Calculated properties

loss of one H atom from adsorbed CH3CH(CH3)NCHCHNC(CH2)CH3 to the Al/Ni-terminated NiAl(110) surface, leaving CH3CH(CH3)NCHCHNC(CH)CH3* and H* by RPBE//rev-vdW-DF2 → activation energy from the adsorbed reactant 0.61 eV, transition-state energy referenced to the vapor-phase reactant 0.58 eV
4H-SiC(0001), with one H on each top Si atom, reaction Si-H* + MoOCl4 → Si-(MoOCl4·H)*, 0.98 nm² cell, gas at 10 Pa by transition-state theory on optB88-vdW//r²SCAN+rVV10 (remark: r2SCAN+rVV10 missed its lab check on sticking probabilities; an electron probably moves on adsorption; on the hexagonally stacked one of this polytype's two terraces) → Arrhenius parameter E_a for the rate constant from the adsorbed state at 250 °C 1.56 eV, log k (base 10, k in s⁻¹) for the surface reaction from the adsorbed state at 250 °C -3.4, log10 of the forward rate per site in s⁻¹ at 250 °C, ignoring the reverse reaction -11.6
ZrF4 (amorphous), reaction Zr* + 4 F* + 2 Hacac(g) → Zr vacancy + ZrF2(acac)2(g) + 2 HF(g) at a top Zr atom (originally bonded to 6 F), surface unit cell of 1.39 nm² by RPBE//r²SCAN+rVV10 (remark: r2SCAN+rVV10 missed its lab check on which materials etch; one site of one small amorphous model) → overall reaction energy, normalized per atom removed 1.64 eV
adsorbate-free Ru (0001) facet, N atom (bonded to 2 C and Sn, and to Ru of the surface; one of 2 alike) of intact adsorbed Sn(NMe2)4, adsorption density 0.99 nm⁻² by RPBE ΔSCF on r²SCAN+rVV10 geometries (remark: its lab check passed, but had no case like this; partly dissociated, with a bond stretched by over 18%; at best metastable, as a reacted form is lower) → N 1s core-electron binding energy (CEBE) from E_F on a scale anchored to one measured line 397.65 eV
underdense amorphous InGaZnO4 of density 5.53 g/cm³, O atom (of a hydroxyl; neighbours Ga at 1.94 Å (which has 4 O), Zn at 2.00 Å (4 O), In at 2.34 Å (5 O); H at 1.005 Å; 1.0 Å from the defect) at an O vacancy holding two H (charge +2; as one H on metal and a hydroxyl; the missing O was bonded to 2 In and 1 Zn; nearest metals In at 2.1 Å, In at 2.1 Å, Zn at 2.6 Å, Zn at 3.6 Å and Zn at 3.6 Å) by r²SCAN ΔSCF (remark: a learned potential made the glass; without the cell's charged background, about 0.2 eV higher per unit of positive charge) → O 1s XPS binding energy shift vs. the mean over O atoms in the defect-free film 2.36 eV
O3 adsorbed on fluorinated bixbyite In2O3(111), with 3.4 bridging F per nm², coverage 0.56 per nm², intact by ωB97M-V//r²SCAN+rVV10 (remark: not checked against measurements) → adsorption energy, negative when adsorption is favourable -0.47 eV
single O adatom on a suspended As monolayer with the buckled hexagonal structure by rev-vdW-DF2 → ground-state charge for electron chemical potential at midgap 0.00 e
fourth transition state in the aqueous cleavage of the Si-O bond of Si(OH)3-OGa(OH)2(H2O) (a cluster model of a silicate of Ga) by HF with H3O⁺, 3 further explicit waters, etchant at 1 mol/L, its parts already together, associative path; at this point: H transfer by ωB97M-V/SMD//B3LYP-D4 → Wiberg bond index (WBI) for the Si-O bond to the departing group 0.45, intrinsic atomic orbital partial charge on the central silicon atom 1.94 e, IAO partial charge of the leaving oxygen atom -0.83 e